Computed values

* 4H-silicon carbide in No. 186, H–H defect pair (H<sub>i</sub>–H<sub>i</sub>), 4H phase, S = 1/2 center with net charge -1 e, local symmetry close to C1: r²SCAN on HSE06 geometries (remark: this charge is never the stable one) net spin on all the C atoms 0.36 electrons, net spin on all the H atoms 0.45 electrons, net spin on all the Si atoms 0.18 electrons